With PBEsol on HSE06 geometries, we obtain for a Mg-on-Hf substitution (Mg(Hf)) in monoclinic ZrHfO4 [#7] (polar orthorhombic phase, Hf and Zr in alternate (001) planes, charge -1, spin 1/2, about C1 symmetry, nucleus: Zr with 7 O at 2.01 to 2.28 Å, 2.28 Å from the atom with the most spin) (remark: the isotropic part lacks core polarization) a b(⁹¹Zr) (axial hf coupling, A∥ = a + 2b) of 0.31 MHz.
Calculations on O3/GaN(10-10), clean surface (non-dissociative adsorption, θ = 1.01 nm⁻²) with r2SCAN+rVV10 (remark: at best metastable, as a reacted form is lower in r2SCAN+rVV10) yield a net charge of the adsorbed species by Bader partitioning of -0.92 e and a change in vacuum level on adsorption of 0.79 eV.
Calculations on *WO2 → *WO + *O on t-WSi2(112) (tetragonal phase, Si-terminated) with harmonic transition-state theory on rev-vdW-DF2 (remark: this method missed its lab check on barriers) yield a log10 of the reactive sticking coefficient at 300 °C of 0.0.
Calculations on F on O's site in amorphous InGaZnO4 (at an O site originally bonded to Ga at 1.83 Å, Zn at 1.93 Å, Zn at 1.96 Å, Fermi level at the conduction band minimum, against ½F2 and ½O2) with r2SCAN meta-GGA (remark: a learned potential made the glass; not checked against measurements; one site in one model; the ion has left its site, so it's more like an interstitial near a neutral vacancy) yield an E_form, charge state -1 of 0.74 eV.
Calculations on the reaction Ru(dmbd)(CO)3 → Ru(dmbd)(CO)2* + CO (Ru(dmbd)(CO)3 = tricarbonyl(2,3-dimethylbutadiene)ruthenium) on Si(100)-(2×1), with one Cl on each dimer atom (1.18 nm² cell) with r2SCAN+rVV10 (remark: this method missed its lab check on barriers; the saddle may be that of another motion) yield an ETS − EIS, with the adsorbed state as initial state (IS) of 1.84 eV and a saddle-point energy relative to the isolated reactants of 1.31 eV.
With r2SCAN+rVV10, we obtain for a bilayer of MoSSe (S-Mo-Se from the bottom) on MoSe2 with its upper layer shifted 5/6 of the cell's long diagonal from AbA AcA stacking (sites lettered from the bottom, anions in capitals, strained to a common lattice, AbA BaB is at 1/3) (remark: not checked against measurements) an energy relative to AbA BaB stacking of 48.98 meV per unit cell, a vdW gap d_vdW (atomic plane to atomic plane) of 3.524 Å and an electrostatic potential of the top vacuum region relative to the bottom one of 660.9 mV.
With ωB97M-V/SMD//B3LYP-D4 with no outer waters, we obtain for the aqueous conversion of [Ce(C6H5O7)(H2O)6] (capped square antiprismatic, doublet, ligand bound by 1 alcohol OH and 2 carboxyl O, protonated at coordinated alcohol O) to [Ce(C6H5O7)(H2O)5] (dodecahedral, doublet, ligand bound by 3 carboxyl O, protonated at alcohol O) (balanced by liquid water; ligand, in any protonation state: citrate) (remark: not checked against measurements) a standard Gibbs energy difference (products − reactants) at 25 °C of -2.2 kJ/mol.
Calculations on Zn diffusing by the vacancy mechanism in hexagonal Ti5Si3 [#193] (Ti-site substitutional–vacancy pair, vacancy also on the Ti site) with PBEsol on r2SCAN geometries (remark: the same calculation in r2SCAN missed its lab check) yield an extrinsic diffusion activation energy (fixed vacancy concentration) of 2.31 eV.
With LAK ΔSCF on r2SCAN geometries, we obtain for an O atom (neighbours Ga at 1.85 Å (which has 5 O), Zn at 2.10 Å (4 O), Zn at 2.10 Å (4 O), In at 2.17 Å (6 O); 2.37 Å from the defect) at interstitial H (charge -1; as H on metal; nearest metals In at 1.8 Å, Zn at 1.9 Å, Zn at 1.9 Å, Zn at 2.3 Å and Ga at 3.2 Å) in amorphous 2:1:1 indium-gallium-zinc oxide (remark: not checked against measurements; a learned potential made the glass; usually not the lowest form at this charge; without the cell's charged background, about 0.2 eV higher per unit of positive charge) an O 1s core-level binding energy shift relative to the O average in the defect-free film of -0.10 eV.
With r2SCAN + T-matrix and Boltzmann transport, we obtain for F on O's site in alpha-Al2O3 [R-3c] (charge -1, F relaxed off the site, like an interstitial beside a vacancy, no free-carrier scattering, 1e20 defects/cm³, averaged over directions) (remark: this method missed its lab check on dopants that give free carriers; the defect's scattering is probably a little low) a thermal conductivity (lattice part, 200 K) of 39.6 W/(m·K), a thermal conductivity (lattice part, 400 K) of 20.2 W/(m·K) and a thermal conductivity (lattice part, 600 K) of 14.2 W/(m·K).
With r2SCAN+rVV10, we obtain for a freestanding (110)-oriented ZrO2 thin film 8 cation layers thick, cut from the ferroelectric orthorhombic Pca2_1 phase (polar axis along c, 1 HCl adsorbed on each surface per 37 Å² cell) (remark: not checked against measurements) a layer-resolved ECoN averaged over both slab faces, cation layer 1 from the surface of 5.9, a layer-resolved ECoN averaged over both slab faces, cation layer 2 from the surface of 6.5, a layer-resolved ECoN averaged over both slab faces, cation layer 3 from the surface of 6.8 and a layer-resolved ECoN averaged over both slab faces, cation layer 4 from the surface of 6.7.
Calculations on Ru on Hf's site in monoclinic HfO2 [P21/c] (net spin 1 μB at charge -3 and 0 μB at charge -4, in a metastable form at charge -3) with HISS (remark: one charge is never the lowest (negative U); a lower electronic state was found; one vibration describes it poorly; such values missed their lab check) yield a Huang–Rhys factor on the q = -3 potential energy surface, starting from the q = -4 structure of 66, an effective vibrational energy ħΩ of the charge -3 state along the -3/-4 configuration coordinate of 25 meV, a Huang–Rhys factor on the q = -4 potential energy surface, starting from the q = -3 structure of 73 and an effective vibrational energy ħΩ of the charge -4 state along the -3/-4 configuration coordinate of 25 meV.
Calculations on the mean line of the regular Si atoms inside the amorphous SiO2 in a stack of bilayer of a-Y2O3 on top of a-SiO2 with HSE06 ΔSCF (remark: one small model of the interface) yield a Si 2p peak position (binding energy, amorphous Y2O3 VBM at zero, calibrated to one experimental peak) of 101.19 eV.
With PBE0-D3(BJ)//ωB97X-D3(BJ), we obtain for the dissociative attachment process e + Si3H8 → H⁻ + SiH(SiH3)2 in the gas phase (remark: not checked against measurements) a thermochemical threshold at 0 K of 2.90 eV.
Calculations on the etch step (*O)2SiF2 + HF(g) + HF(g) → (*O)SiF3 + *OH + HF(g) (HF breaking the Si-O back bond, with a second HF as the proton's relay) on amorphous SiO2 slab with an areal density of 4.1 OH per nm² (initial bond lengths at one Si site: Si–F 1.58 and 1.58 Å, Si–O 1.59 and 1.61 Å, cell area 1.45 nm²) with RPBE//r2SCAN+rVV10 (remark: not checked against measurements; a better way to the gas may need less; one patch of a glass that a learned potential made; one site of one small amorphous model; the reference surface relaxed to a lower form; the surface is metastable, as it has a lower form) yield an E_des(product) of 0.36 eV.
With r2SCAN meta-GGA, we obtain for (10-14)[1-210] symmetric tilt grain boundary in hcp Ru (remark: not checked against measurements) a separation energy of 4.66 J/m2.
Calculations on an unsupported 8-cation-layer slab model of the (01-12) surface of α-Ga2O3 (corundum, R-3c) (H2O adsorbed on both surfaces at 1 per 27 Å² each, indexed to lattice parameters 5.0, 5.0 and 13.4 Å) with r2SCAN+rVV10 (remark: not checked against measurements) yield a mean bond length in cation plane 1 from each surface, averaged over both sides of 1.966 Å, a mean bond length in cation plane 2 from each surface, averaged over both sides of 1.988 Å, a mean bond length in cation plane 3 from each surface, averaged over both sides of 1.981 Å and a mean bond length in cation plane 4 from each surface, averaged over both sides of 1.984 Å.
With HSE06 hybrid DFT, we obtain for an Y-on-Ti substitution (Y(Ti)) in tetragonal TiBaO3 [#99] (remark: the perfect host is probably unstable at 0 K; the host's gap is unsure; not checked against measurements) an ε(0/−) − Ev of 0.30 eV and an Ec − ε(0/−) of 3.07 eV.
With r2SCAN + Boltzmann transport with a constant mean free path, we obtain for hexagonal Sc5Ge3 [#193] (crystal structure from r2SCAN) (remark: this method missed its lab check) an ordinary low-field Hall coefficient RH for B ∥ a at 295 K (negative for electrons) of -4.89 ×10⁻¹⁰ m³/C, a low-field ordinary RH (295 K, H ∥ c) of -9.07 ×10⁻¹⁰ m³/C and a directional mean of the ordinary Hall coefficient for ωcτ ≪ 1 at 295 K (RH < 0 for electrons) of -6.28 ×10⁻¹⁰ m³/C.
With non-spin-polarized r2SCAN+rVV10//rev-vdW-DF2 in VASP, we obtain for the reaction Al(N(CH3)2)(CH3O)* → Al(CH3O)* + N(CH3)2* on Al3Ta(110) (remark: the same calculation in rev-vdW-DF2 missed its lab check; these minima needn't be the lowest) an activation barrier of the forward step, referenced to the local minimum just before the saddle point of 0.903 eV and a reverse Ea from the product-side minimum next to the TS of 0.609 eV.
With HSE06 on r2SCAN+rVV10 geometries, we obtain for rutile-structured TiO2 with Ti-site co-substitution of 1 B and 1 Ta per 8-f.u. supercell (lowest-energy config. found, stress σ = 0, s.g. P1) (remark: not checked against measurements) a theoretical band gap of 3.76 eV.
Calculations on H_i near the a-HfO2/a-In2O3 interface (site in a-In2O3 at 2.1 Å from interface no. 2, bound to 1 O in the +1 state and to 1 In in the -1 state, Fermi energy at the a-In2O3 valence band edge, vs. H2 molecules) with HISS (remark: one site in one model; includes a wider rearrangement of the stack; not converged with the cell's size; its depth differs with its charge; not checked against measurements) yield an E_form(q = -1) of 4.44 eV.
With ωB97M-V/C-PCM//B3LYP-D4, we obtain for Si–O bond cleavage in Si(OH)3-OSiH3 (a cluster model of SiO2) by F⁻ in aqueous solution (2 extra explicit H2O, [etchant] = 1 M, associative pathway) (remark: this method missed its lab check) a Gibbs free energy barrier at 25 °C (largest rise from the reactants or any preceding minimum) of 49.3 kJ/mol and a log10 of the Eyring rate constant per bond (s⁻¹) at 25 °C and 1 M etchant of 4.2.
Calculations on the gas-phase dissociative electron attachment e⁻ + S(OH)(OiPr) → S(OiPr) + OH⁻ with r2SCAN-D4//ωB97X-D3(BJ) (remark: not checked against measurements) yield a thermochemical threshold at 0 K of 1.36 eV.
Calculations on gaseous SiEtF3 (name: ethyltrifluorosilane) with B2GP-PLYP-D3(BJ)//ωB97X-D3(BJ) (remark: not checked against measurements; the ion is at best metastable) yield a VDE of the anion of 1.58 eV.
Calculations on the Al(CH3)2Cl···HCOOH precursor complex on the gas-phase protolysis pathway to Al(HCOO)(CH3)2 + HCl (singlet state) with ωB97M-V//ωB97X-D3(BJ) (remark: not checked against measurements) yield an enthalpy relative to the separated reactants at 298 K of -111.6 kJ/mol.
Calculations on Co_Al at the Σ3 (111)[1-10] STGB in CsCl-type NiAl (lowest-energy site, one solute atom per 0.57 nm²) with r2SCAN meta-GGA yield a minimum Co-Ni distance from the solute of 2.32 Å, a minimum Co-Al distance from the solute of 2.80 Å, a Bader charge on the Co solute atom of 0.13 e, a Hirshfeld magnetic moment of the Co solute of 1.93 μ_B and a Co solute Voronoi volume of 11.5 Å^3.
Calculations on the C2H5* fragmentation step giving CH3* + CH2* on an Rh(211) slab with optB88-vdW//rev-vdW-DF2 (remark: the same calculation in rev-vdW-DF2 missed its lab check) yield an energy barrier for the surface reaction from the adsorbed initial state of 0.99 eV.
Calculations on H2 adsorbed on a full inhibitor layer of 3-hexyne (bound by hexyne → C6H9* + ½ H2; 3.4 per nm²) on bare W(110) (1.48 nm² cell) with RPBE//r2SCAN+rVV10 (remark: r2SCAN+rVV10 missed its lab check on layers' densities and losses) yield a molecular ΔE_ads (negative for binding) of 0.02 eV.
Calculations on a Cr-on-As substitution (Cr(As)) in α-As2Te3 (Wyckoff position 4i, 6-fold coordinated by Te at 2.87 Å on average, chemical potentials chosen to minimize the formation energy, μ_Cr = -1.18 eV and μ_As = 0 eV referenced to the elements) with r2SCAN+rVV10 with HSE06 band edges (remark: not checked against measurements) yield a formation energy (charge 0, Fermi level at VBM) of -0.02 eV and a formation energy with the Fermi level at midgap of -0.02 eV.
Calculations on a pair made of a P-on-Si substitution and a F-on-C substitution (P(Si)–F(C)) in 4H-SiC (global-minimum configuration found for each charge state) with r2SCAN meta-GGA (remark: not checked against measurements) yield an algebraically smallest eigenvalue of Pij, the elastic dipole tensor, in the 0 charge state (positive if the crystal expands) of -11.8 eV, a P2 (q = 0), elastic dipole tensor eigenvalue with P1 ≤ P2 ≤ P3 (positive for expansion) of 11.5 eV and an elastic dipole tensor, max. principal value (q = 0, > 0 for expansion) of 24.9 eV.
Calculations on the gas-phase electron-impact dissociative ionization OsOCl3 + e⁻ → O⁺ + OsCl3 + 2e⁻ with PBE0-D3(BJ)//ωB97X-D3(BJ) (remark: not checked against measurements) yield a thermochemical threshold at 0 K of 18.88 eV.